DFT results

With r2SCAN molecular dynamics, we obtain for the recoil ejection of AlF from the surface of fluorinated α-Al₂O₃(1-102) (terminal F 8.2 nm⁻², bridging F 8.2 nm⁻²) (single trajectory, 15.79 eV kick to the whole AlF group along the outward normal (3 Al-O and 2 Al-F surface bonds, Al 1.57 Å below the topmost atom), 1.22 nm² surface cell at 0 K) a normal kinetic energy of AlF at 58.6 fs of 4.68 eV, a normal kinetic energy of AlF at 70.55 fs of 4.23 eV, a normal kinetic energy of AlF at 83.02 fs of 3.86 eV and a normal kinetic energy of AlF at 95.68 fs of 3.55 eV.